r2SCAN predicts that actinium oxyfluoride (AcOF) (R$\bar{3}$m) has an energy separation between the two highest valence bands of 0.59 eV. r2SCAN+rVV10 gives Ag$_{2}$RbPS$_{4}$ (I$\bar{4}$2m) an energy separation between the two highest valence bands of 0.90 eV. r2SCAN gives CsKPbO3 (C2/c) an energy separation between the two highest valence bands of 0.00 eV. r2SCAN gives RbSeO$_{3}$F (Pnma) an energy separation between the two highest valence bands of 0.00 eV. r2SCAN+rVV10 gives Ho$_{2}$TbRb$_{3}$Se$_{6}$ (C2/m) an energy separation between the two highest valence bands of 0.00 eV. r2SCAN predicts that FeBeSi (Fdd2) has an energy separation between the two highest valence bands of 0.00 eV. r2SCAN+rVV10 gives C$_{10}$H$_{10}$O$_{4}$ (P$\bar{1}$) an energy separation between the two highest valence bands of 0.00 eV. r2SCAN+rVV10 gives vanadium pentafluoride (VF$_{5}$) (Pnma) an energy separation between the two highest valence bands of 0.00 eV. r2SCAN gives PdPbLi$_{4}$O$_{6}$ (C2) an energy separation between the two highest valence bands of 0.13 eV. r2SCAN+U predicts that CoRb$_{3}$O$_{4}$ (Imm2) has an energy separation between the two highest valence bands of 0.14 eV. r2SCAN predicts that Ir$_{3}$GaNa$_{4}$S$_{8}$ (R$\bar{3}$m) has an energy separation between the two highest valence bands of 0.16 eV. r2SCAN gives ZrCaSi$_{2}$O$_{7}$ (C2) an energy separation between the two highest valence bands of 0.14 eV. r2SCAN gives GaCd$_{2}$KO$_{4}$ (I$\bar{4}$2m) an energy separation between the two highest valence bands of 0.29 eV. r2SCAN predicts that silver orthogermanate (Ag$_{4}$GeO$_{4}$) (P$\bar{1}$) has an energy separation between the two highest valence bands of 0.05 eV. r2SCAN+rVV10 predicts that In5GaCl8 (F-43m) has an energy separation between the two highest valence bands of 0.00 eV. r2SCAN predicts that half-Heusler RuNbSb has an energy separation between the two highest valence bands of 0.00 eV.